Simulation summary

gas-phase reaction SnF2(OH)2 → SnF(OH)2 + F; a collision-limit estimate on PBE0-D3(BJ) (remark: not checked against measurements); log10 of an upper bound on the high-pressure rate constant in s⁻¹ (200 °C) -31.9; log10 of an upper bound on the high-pressure rate constant in s⁻¹ (300 °C) -23.4; log10 of an upper bound on the high-pressure rate constant in s⁻¹ (400 °C) -17.4
3C-SiC, Ge<sub>C</sub> defect, defect density 1e20 cm-3, +2 charge state, 2 unpaired spins, electron-phonon scattering not included; HSE06 (partly with r2SCAN force constants) + T-matrix and Boltzmann transport (remark: the same calculation in r2SCAN missed its lab check on dopants that give free carriers; the defect's scattering is probably a little low; leaves out scattering by the defect's spin or reorientation; may not be converged in the phonon mesh; rough, as its electronic state depends on the k-points); lattice thermal conductivity at 200 K 263 W/(m K); lattice thermal conductivity at 400 K 155 W/(m K); lattice thermal conductivity at 600 K 113 W/(m K)
reaction ZnF(OH)(g) + e⁻ → Zn(OH)(g) + F⁻(g); PBE0-D3(BJ)//ωB97X-D3(BJ) (remark: not checked against measurements); thermochemical threshold energy at 0 K 1.87 eV
Si<sub>2</sub>N<sub>2</sub>O (amorphous), one H2O molecule, energetically preferred site in one glass model, centered 3.14 Å from the nearest atom of the unperturbed network, closest approach H–N at 2.48 Å, guest at rest; r2SCAN+rVV10 (remark: a learned potential made the glass; for the intact gas, which may also react with the glass); harmonic wavenumber of the guest with the glass held still (highest mode) 3820 cm-1; harmonic wavenumber of the guest with the glass held still (2nd highest mode) 3700 cm-1; harmonic wavenumber of the guest with the glass held still (3rd highest mode) 1610 cm-1; harmonic wavenumber of the guest with the glass held still (4th highest mode) 350 cm-1; harmonic wavenumber of the guest with the glass held still (5th highest mode) 270 cm-1; harmonic wavenumber of the guest with the glass held still (6th highest mode) 180 cm-1
(100) surface of HfF<sub>4</sub>, reaction HfCl3* + F* → Hf vacancy + HfFCl3(g) at a top Hf atom (originally bonded to 6 F), surface unit cell of 1.52 nm²; r2SCAN+rVV10 (remark: not checked against measurements; a state may be metastable); desorption energy of the etch product 3.01 eV
wet-etch reaction in which aqueous F⁻ breaks the Si-Si bond of silicon modeled as a SiH<sub>2</sub>(OH)-Si(OH)<sub>3</sub> cluster, 3 additional explicit water molecules, 1 M etchant, associative mechanism; ωB97M-V/C-PCM//B3LYP-D4 (remark: this method missed its lab check); Gibbs energy of the reactant complex relative to the separated reactants (25 °C) -1.1 kJ/mol; Gibbs energy of the first intermediate relative to the separated reactants (adduct, 25 °C) 12.3 kJ/mol; Gibbs energy of the second transition state relative to the separated reactants (Si-Si breaks, 25 °C) 53.8 kJ/mol; Gibbs energy of the second intermediate relative to the separated reactants (with the bond broken and a new group on the center, 25 °C) 47.8 kJ/mol; Gibbs energy of the third transition state relative to the separated reactants (2 H transfers, 25 °C) 55.4 kJ/mol; Gibbs energy of the product complex relative to the separated reactants (25 °C) -122.7 kJ/mol
ferroelectric o-phase (Pca21) Hf<sub>0.5</sub>Zr<sub>0.5</sub>O<sub>2</sub> (111) layer between two grounded Ru (0001) contacts, 6 cation planes thick, ordered alloy, hcp Ru strained to fit the film, abrupt single-domain model, polarization counted from cubic fluorite, with 1/2 O added for each outermost cation at its top interface, polarized away from the top interface, planes counted from the interface that the polarization points away from; r2SCAN+rVV10 (remark: not checked against measurements); density of states at the Fermi level in cation plane 1 0.019 per eV per cation; density of states at the Fermi level in cation plane 2 0.00095 per eV per cation; density of states at the Fermi level in cation plane 3 7e-05 per eV per cation; density of states at the Fermi level in cation plane 4 0.00030 per eV per cation; density of states at the Fermi level in cation plane 5 0.0056 per eV per cation; density of states at the Fermi level in cation plane 6 0.12 per eV per cation
the gas-phase dissociation TiCp(NH2) → TiCp + NH2; r2SCAN-D4//ωB97X-D3(BJ) (remark: not checked against measurements; a ground state's spin is unsure); bond dissociation energy at 0 K 4.16 eV
aqueous Ge-O scission with HCl as the etching species (Ge(OH)<sub>3</sub>-OSi(OH)<sub>3</sub> cluster for SiGe oxide), associative reaction path, 1 M etchant as a preformed complex, 3 added explicit waters; r2SCAN-D4/SMD//B3LYP-D4 (remark: this method missed its lab check); Gibbs energy of the product complex relative to the separated reactants (25 °C) 11.0 kJ/mol
Si2 Ta1 [P6<sub>2</sub>22, hexagonal], Na diffusion by exchange with a vacancy, replacing silicon, paired with a vacancy on the Si sublattice, rich limits from elemental solids or vacancy formation energy falling to zero, secondary compounds ignored; optB86b-vdW on r2SCAN geometries (remark: the same calculation in r2SCAN missed its lab check; diffusion in real samples may be far faster); activation energy of diffusion with equilibrium vacancies (Ta-rich) 2.12 eV; activation energy of diffusion with equilibrium vacancies (Si-rich) 2.80 eV
amorphous indium gallium oxide with an atomic In:Ga ratio of 1:5, O atom (neighbours Ga at 1.84 Å (which has 4 O), Ga at 1.86 Å (4 O), In at 2.39 Å (4 O); 4.26 Å from the defect) at an O vacancy holding one H (charge 0; as H on metal; the missing O was bonded to 3 Ga; nearest metals Ga at 1.8 Å, Ga at 1.8 Å, Ga at 2.4 Å, Ga at 3.4 Å and Ga at 3.5 Å); LAK on r2SCAN geometries (remark: a learned potential made the glass; this form is never the stable one in HSE06); net s spin on the atom (in its PAW sphere) 0.010 electrons; net p spin on the atom (in its PAW sphere) 0.051 electrons
gas-phase dissociative ionization e⁻ + WPhCl5 → WCl5 + Ph⁺ + 2 e⁻; PBE0-D3(BJ)//ωB97X-D3(BJ) (remark: not checked against measurements); thermochemical threshold energy at 0 K 9.70 eV
the gas-phase reaction Bi(NMe2)3 + HF → BiF(NMe2)2 + HNMe2; PBE0-D3(BJ); magnitude of the transition state's imaginary frequency 176 cm-1; F-H distance in the transition state (breaking bond) 1.125 Å; Bi-N distance in the transition state (breaking bond) 2.259 Å; N-H distance in the transition state (forming bond) 1.282 Å; Bi-F distance in the transition state (forming bond) 2.859 Å
amorphous indium gallium oxide with an atomic In:Ga ratio of 1:2, O atom (bonded to 3 Ga at 1.84 to 1.96 Å) (the lower in coupling of 2 such), no defects, quench #2; DFT (r2SCAN) (remark: such values missed their lab check; a learned potential made the glass); quadrupole coupling C_Q of ¹⁷O 5.20 MHz; field-gradient asymmetry η 0.60
monoclinic (P21/c) HfO2 with Bi on 6.25% of the cation sites and compensating vacancies on 1.56% of the O sites, stress-free, one quasi-random Hf30Bi2O63 cell; DFT-PBEsol; mean static permittivity (at fixed strain) 19.1; lowest principal static permittivity (at fixed strain) 15.9; middle principal static permittivity (at fixed strain) 20.0; highest principal static permittivity (at fixed strain) 21.3
a-In<sub>2</sub>O<sub>3</sub>, In atom (with a share of the trapped electrons; neighbours O at 2.08, 2.09, 2.27 and 2.31 Å; nearest metal In at 2.83 Å; 2.79 Å from the defect) at interstitial H (charge -1; as a hydroxyl; nearest metals In at 2.6 Å, In at 2.7 Å, In at 2.8 Å, In at 2.8 Å and In at 3.1 Å); HSE06 on r2SCAN geometries (remark: such values missed their lab check, which had only other elements; a learned potential made the glass; it may ionize in a larger cell; metals trap two of the electrons, and in HSE06 such forms are almost never as stable as charge +1; includes a lasting rearrangement of the glass); quadrupole coupling C_Q of ¹¹⁵In 332 MHz; field-gradient asymmetry η 0.80
the reaction SiH3N(CH3)2* → SiH2N(CH3)2* + H* on Co/Si-terminated CoSi(100) precovered with 1.3 iPr-amd per nm², 1.56 nm² cell, iPr-amd: N,N'-diisopropylacetamidinate; RPBE//rev-vdW-DF2; energy of the transition state relative to the gas-phase reactant 0.75 eV
COH on the Ru/Si-terminated CsCl-type RuSi(110) surface; rev-vdW-DF2; net Bader charge on the adsorbate -0.89 e; work function change on adsorption (one adsorbate per 0.97 nm²) -0.18 eV; highest harmonic wavenumber of the adsorbate 3521 cm-1
regular In-O bonding site near the all-amorphous interface of HfO<sub>2</sub> on InGaZn<sub>4</sub>O<sub>7</sub>, 0.7 Å into the amorphous InGaZn4O7 from interface 2, total charge 0, reaction: among the atoms of In-O + H2O, a step that breaks Zn-O, O-Hf, Hf-O, Hf-O and O-H and forms In-O, Zn-O, Hf-O and O-H; r2SCAN+rVV10 (remark: one path at one site in one model; a more direct path may be much lower; not checked against measurements); energy of the transition state relative to the neutral site alone and H2O in the gas -0.23 eV
anatase (TiO<sub>2</sub>), C<sub>O</sub> defect, dopant-favourable growth limit, (Δμ_C, Δμ_O) = (0, -3.96) eV with respect to the elements; r2SCAN with HSE06 band edges (remark: not checked against measurements); formation energy with Fermi level at valence band top (charge +4) -9.03 eV; formation energy with Fermi level at valence band top (charge +3) -5.74 eV; formation energy with Fermi level at valence band top (charge +2) -2.40 eV; formation energy with Fermi level at valence band top (charge +1) 0.57 eV; formation energy with Fermi level at valence band top (charge 0) 3.59 eV; formation energy with Fermi level at valence band top (charge -1) 6.56 eV
tetragonal (P42/nmc) ZrO2 with In on 3.12% of the cation sites and Nb on 3.12% of the cation sites, stress-free, one quasi-random Zr30InNbO64 cell; HSE06 on r2SCAN+rVV10 geometries (remark: the same calculation in r2SCAN+rVV10 missed its lab check); energy relative to the polar Pca21 phase 29.3 meV per formula unit
amorphous In-Ga-Zn oxide (In:Ga:Zn = 5:1:6), Zn atom (bonded to 3 O and 1 H; to 4 O without the defect; 1.72 Å from the defect) at an O vacancy holding two H (charge 0; as two H on metals; the missing O was bonded to 1 In, 1 Ga and 1 Zn; nearest metals Zn at 1.9 Å, Ga at 1.9 Å, In at 2.3 Å, Zn at 3.4 Å and Zn at 3.5 Å); DFT (r2SCAN) (remark: not checked against measurements; a learned potential made the glass; with the core hole its sign may differ); initial-state Zn 1s binding-energy shift (relative to its element's mean in the defect-free film) 0.61 eV; initial-state Zn 1s binding-energy shift (relative to the same atom without the defect) 0.65 eV
gaseous Mo(CO)4(NH3), name: amminetetracarbonylmolybdenum; binary-encounter-Bethe (BEB) theory on Hartree-Fock orbitals with an ωB97M-V threshold (remark: not checked against measurements; Hartree-Fock's electronic state may differ from DFT's); total electron-impact ionization cross section at 8 eV 0.259 Å²; total electron-impact ionization cross section at 10 eV 1.43 Å²; total electron-impact ionization cross section at 12 eV 2.53 Å²; total electron-impact ionization cross section at 15 eV 3.86 Å²; total electron-impact ionization cross section at 20 eV 6.87 Å²; total electron-impact ionization cross section at 30 eV 12.6 Å²
amorphous indium zinc oxide with an atomic In:Zn ratio of 1:1, Zn atom (bonded to 4 O; 3.44 Å from the defect) at interstitial H (charge +1; as a hydroxyl; nearest metals In at 2.3 Å, Zn at 2.5 Å, In at 2.6 Å, In at 2.6 Å and In at 2.9 Å); DFT (r2SCAN) (remark: not checked against measurements; a learned potential made the glass; without the cell's charged background, about 0.2 eV higher per unit of positive charge; with the core hole its sign may differ); initial-state Zn 1s binding-energy shift (relative to its element's mean in the defect-free film) 0.15 eV; initial-state Zn 1s binding-energy shift (relative to the same atom without the defect) -0.01 eV